Simulation summary

tetragonal As2BGa in P-4m2 by DFT-r2SCAN => isotropic shear modulus μ (Hill approximation) 73.40 GPa, Hill-averaged Young's modulus 176.3 GPa, elastic constant C11 202.3 GPa, elastic constant C12 26.70 GPa, elastic constant C13 59.41 GPa
monoclinic GeHfO8Zn4 in C2/m by DFT-PBEsol => ΔHf -2.0 eV per atom
Ru5Pt2Si2Ge2 in P3m1, at 20 GPa by DFT-r2SCAN => atomic volume 14 Å³/atom
hexagonal Ni3Co intermetallic in P63/mmc, -1.2% isotropic strain within the (0001) plane by EAM (force field) => atomic volume 11 Å³/atom
orthorhombic hafnium titanium carbide HfTi3C4 in Pmmm by DFT-PBEsol => atomic volume 11 Å³/atom
rhombohedral titanium indium aluminum oxide TiIn2AlO6 in R3, +1% isotropic strain within the (0001) plane by LAK => net magnetic moment μ 0.1 μB/atom
monoclinic C4OS5 in Pc, pressurized to 2 GPa by HSE06+D3 => longest C bond length in the first coordination shell 1.720 Å, volumetric change -14.98 %
trigonal O4Se2V3 in P3m1 by r2SCAN+D3(BJ) (remark: doubtful) => atomic volume 13 Å³/atom
orthorhombic Al2As3In3Sb2 in Imm2 by AM05 (remark: doubtful: the gap is so narrow that the bands may be crossed or inverted) => calculated VBM–CBM gap 0.1 eV
CrFe3 in Pm-3n by DFT-r2SCAN (remark: doubtful) => bulk modulus K 141 GPa
LaIrSbO6 in P312 by SevenNet-l3i5 (machine-learned potential) => ΔHf -1.8 eV per atom
tetragonal cerium cobalt nickel arsenide CeCoNiAs2 in P4/nmm by DFT-PBEsol => ΔHf -0.9 eV per atom
tetragonal Hf2Ti2IrCu intermetallic in P4/mmm by PET-MAD-S 1.6 (machine-learned potential) (remark: without LO-TO splitting) => maximum zone-center phonon frequency (no LO-TO splitting) 278 1/cm
rhombohedral BiO6SbSr2 in R-3, constrained to the Ca2BiSbO6 lattice by DFT-PBEsol => strong-absorption edge at α = 10 × 10⁴ cm⁻¹ 2.990 eV, R(589 nm) 17.81 %, real refractive index (589 nm) 2.460, imaginary refractive index (589 nm) 0.000, real refractive index (193 nm) 2.219, imaginary refractive index (193 nm) 1.061
antipolar orthorhombic O2Zr, [010], [001] shear strain component = +1.5% by rigid-ion Morse (force field) => elastic strain energy 1.266 meV/atom, stress in shear 2.381 GPa
tetragonal Ge2Mg2O7Zn in P-421m by rigid-ion Morse (force field) (remark: without LO-TO splitting) => maximum zone-center phonon frequency (no LO-TO splitting) 992 1/cm
RuPt in Pmma, on the lattice of FePt by PBEsol+DMFT => highest long-lived on-site d-electron moment in the paramagnetic (PM) phase 0.209 μB, maximum instantaneous local moment of a d shell 1.584 μB, mass enhancement m*/m 1.165
tetragonal CuOSbTh in P4/nmm by DFT-r2SCAN => atomic volume 19 Å³/atom
triclinic C18H4Br4N4S4 in P-1 by r2SCAN+D3(BJ) (remark: doubtful) => mh* (harmonic average over directions) 1.756 m0
rhombohedral Al2Ga3P4Sb in R3m by DFT-r2SCAN => lattice parameter along the a axis 3.955 Å, lattice parameter c 48.52 Å, mass density 3.857 g/cc, average nearest-neighbor distance 2.385 Å, distance from gallium to the closest atom in its first coordination shell 2.350 Å, longest Ga bond length in the first coordination shell 2.639 Å
orthorhombic Ba3Cu intermetallic in Cmmm by DFT (LDA) => mean density of states in a window of roughly ±0.2 eV centred on EF 1.321 states/eV per atom, average Fermi velocity 2.198 10⁵ m/s
orthorhombic magnesium titanium oxide Mg2TiO4 in Imma by rSCAN => calculated VBM–CBM gap 3.9 eV
orthorhombic Cd2Pb2SeTe3 in Amm2 by DFT-r2SCAN => atomic volume 39 Å³/atom
Pb3Zn3S2Se4 in Cm, on the lattice of Cd3Zn3S2Se4 by DFT-HSE06 => calculated minimum direct band gap 2.101 eV